With r2SCAN+rVV10, we obtain for TiCl2 (Fmm2) (-0.5% biaxial strain in the (010) plane) (remark: doubtful) a mean electron effective mass of 1.11 electron masses.
With rev-vdW-DF2, we obtain for monoclinic PtVS2Te2 (P2/m) a net magnetic moment of 0.25 μB per atom.